Calculated properties

1. Nb5Sn (space group Cmmm): GGA-PBEsol ΔE<sub>f</sub> -0.12 eV/atom